Pd3Lu(221) surface (Pm-3m) by r²SCAN -> surface formation energy 1.73 J/m²
AlBiO3(001) surface (Pcca) by r2SCAN+rVV10 -> surface formation energy 0.90 J/m²
CuAu (Imma), (114) surface by r²SCAN -> surface formation energy 1.27 J/m²
Y5Pb3 (P63/mcm), (10-12) surface by r²SCAN -> surface formation energy 0.98 J/m²
Cu2CaSi(011) surface (Pnma) by r²SCAN -> surface formation energy 0.94 J/m²
NaTl7Ti8W8O40F8 (Cm), (11-1) surface by r²SCAN (remark: may be polar) -> surface formation energy 0.99 J/m²
AgLi2F4(11-1) surface (P21/c) by r²SCAN -> surface formation energy 0.39 J/m²
SnZn2O4(14-50) surface (R-3) by r²SCAN -> surface formation energy 1.00 J/m²